Simulation summary

At the DFT (r2SCAN) level, MgTaRh2 (space group P4/mmm) shows an electronic density of states near the Fermi level (within about 0.2 eV) of 0.756 states/eV per atom and an average electron speed at the Fermi level of 3.534 10⁵ m/s.
At the DFT (LDA) level, tetragonal CaTiPd2 (space group P4/mmm) shows an electronic density of states near the Fermi level (within about 0.2 eV) of 0.768 states/eV per atom.
According to LDA+SOC, trigonal GaAlNAs (space group P3m1) (P = 3 GPa) has an electronic density of states near the Fermi level (within about 0.2 eV) of 0.142 states/eV per atom.
At the rev-vdW-DF2 level, rhombohedral PtTe (space group R-3m) (uniaxial strain ∥ [1-100]: +1.2%) shows an electronic density of states near the Fermi level (within about 0.2 eV) of 0.516 states/eV per atom, an average electron speed at the Fermi level of 7.206 10⁵ m/s, an energy relative to the unstrained structure of 0.914 meV atom⁻¹ and a σ_uniaxial (tensile > 0) of 0.972 GPa.